When the complex of MoOClF3 with SiH2ClF formed when MoOF4 and SiH2Cl2 exchange ligands in the gas phase (singlet spin state) is calculated with ωB97X-D3(BJ), the Si-F distance (bond that the reaction forms) is 1.63 Å and the Si-F Mayer bond order (bond that the reaction forms) is 0.92.
We ran ωB97X-D3(BJ) on gaseous SiF(NMe2)2 (name: bis(dimethylamido)fluorosilicon) and found that its Si-F distance is 1.623 Å, its shortest Si-N distance (center to ligand) is 1.710 Å, its longest Si-N distance (center to ligand) is 1.717 Å, its smallest F-Si-N angle is 104 degrees, its largest F-Si-N angle is 114 degrees and its N-Si-N angle is 109 degrees.